r²SCAN+rVV10 gives triclinic C2H10K4N2OPbSe4 [P-1, No. 2] an average atomic basin volume of potassium from Bader analysis of 22.1 Å³, an average atomic basin volume of lead from Bader analysis of 25.0 Å³, an average atomic basin volume of carbon from Bader analysis of 7.8 Å³, an average atomic basin volume of oxygen from Bader analysis of 20.4 Å³, an average atomic basin volume of nitrogen from Bader analysis of 15.3 Å³ and an average atomic basin volume of hydrogen from Bader analysis of 5.0 Å³.

r²SCAN gives YSi2 [P6/mmm] an average atomic basin volume of yttrium from Bader analysis of 15.5 Å³ and an average atomic basin volume of silicon from Bader analysis of 20.9 Å³.

r²SCAN gives DyPtAs [P63/mmc] an average atomic basin volume of dysprosium from Bader analysis of 15.8 Å³, an average atomic basin volume of platinum from Bader analysis of 23.4 Å³ and an average atomic basin volume of arsenic from Bader analysis of 20.8 Å³.

r²SCAN predicts that hexagonal IrRhHf [P63/mmc, No. 194] has an average atomic basin volume of hafnium from Bader analysis of 11.6 Å³, an average atomic basin volume of rhodium from Bader analysis of 16.8 Å³ and an average atomic basin volume of iridium from Bader analysis of 19.1 Å³.

r²SCAN gives monoclinic Co4La3Ge4 [C2/m, No. 12] an average atomic basin volume of lanthanum from Bader analysis of 22.0 Å³, an average atomic basin volume of cobalt from Bader analysis of 16.3 Å³ and an average atomic basin volume of germanium from Bader analysis of 21.9 Å³.

r²SCAN predicts that MgRu5Al6 [Immm] has an average atomic basin volume of magnesium from Bader analysis of 5.2 Å³, an average atomic basin volume of ruthenium from Bader analysis of 24.4 Å³ and an average atomic basin volume of aluminum from Bader analysis of 6.2 Å³.

r²SCAN gives GaP [P42/mnm] an average atomic basin volume of gallium from Bader analysis of 15.3 Å³ and an average atomic basin volume of phosphorus from Bader analysis of 27.4 Å³.

r²SCAN+rVV10 gives trigonal In2SeS2 [P-3m1, No. 164] an average atomic basin volume of indium from Bader analysis of 16.1 Å³, an average atomic basin volume of selenium from Bader analysis of 27.7 Å³ and an average atomic basin volume of sulfur from Bader analysis of 29.2 Å³.

r²SCAN+rVV10 gives orthorhombic Sr4P2O [Cmce, No. 64] an average atomic basin volume of strontium from Bader analysis of 19.7 Å³, an average atomic basin volume of phosphorus from Bader analysis of 44.3 Å³ and an average atomic basin volume of oxygen from Bader analysis of 15.5 Å³.

r²SCAN gives ZnGaON [Pmc21] an average atomic basin volume of zinc from Bader analysis of 10.7 Å³, an average atomic basin volume of gallium from Bader analysis of 9.2 Å³, an average atomic basin volume of oxygen from Bader analysis of 13.1 Å³ and an average atomic basin volume of nitrogen from Bader analysis of 13.8 Å³.

r²SCAN gives tetragonal PdRh4Sr2Sb3 [P-4m2, No. 115] an average atomic basin volume of strontium from Bader analysis of 18.2 Å³, an average atomic basin volume of rhodium from Bader analysis of 21.5 Å³, an average atomic basin volume of palladium from Bader analysis of 19.8 Å³ and an average atomic basin volume of antimony from Bader analysis of 23.3 Å³.

r²SCAN predicts that SrAu2Zn5 [Immm] has an average atomic basin volume of strontium from Bader analysis of 19.0 Å³, an average atomic basin volume of gold from Bader analysis of 25.9 Å³ and an average atomic basin volume of zinc from Bader analysis of 16.3 Å³.